r²SCAN+U predicts that Ac3FeO6 (Cmc21) has an other spins edge below the valence band top of 0.37 eV and an other spins edge above the conduction band bottom of 0.50 eV.

r²SCAN+rVV10 gives monoclinic C15H17CuN5O (P21) an other spins edge below the valence band top of 0.47 eV and an other spins edge above the conduction band bottom of 0.38 eV.

r²SCAN+U gives orthorhombic AmMn2LaO6 (Pmc21) an other spins edge below the valence band top of 0.01 eV and an other spins edge above the conduction band bottom of 0.61 eV.

r²SCAN+U predicts that PbIn2NpBr8 (P2/m) has an other spins edge below the valence band top of 0.09 eV and an other spins edge above the conduction band bottom of 0.99 eV.

r²SCAN+rVV10 predicts that orthorhombic UP2S7 (Fddd) has an other spins edge below the valence band top of 0.74 eV and an other spins edge above the conduction band bottom of 0.88 eV.

DFT (r2SCAN) gives NaYb(BH4)4 (C2/c) an other spins edge below the valence band top of 0.31 eV and an other spins edge above the conduction band bottom of 5.20 eV.

r²SCAN+rVV10 predicts that monoclinic C14H8CuN4S2 (C2/c) has an other spins edge below the valence band top of 0.20 eV and an other spins edge above the conduction band bottom of 0.70 eV.

r²SCAN+U predicts that monoclinic CoTi2O10P2 (P21/c) has an other spins edge below the valence band top of 0.18 eV and an other spins edge above the conduction band bottom of 0.02 eV.

r²SCAN+rVV10 gives triclinic C14H28CoN2O16P4 (P-1) an other spins edge below the valence band top of 1.05 eV and an other spins edge above the conduction band bottom of 1.10 eV.

DFT (r2SCAN) gives tetragonal EuCa2NaF8 (I4/mmm) an other spins edge below the valence band top of 1.33 eV and an other spins edge above the conduction band bottom of 3.80 eV.

DFT (r2SCAN) predicts that trigonal EuLaNaH6 (P3) has an other spins edge below the valence band top of 2.88 eV and an other spins edge above the conduction band bottom of 0.15 eV.

r²SCAN+U gives triclinic Mo6Fe6LaSr11O36 (P1) an other spins edge below the valence band top of 0.06 eV and an other spins edge above the conduction band bottom of 0.54 eV.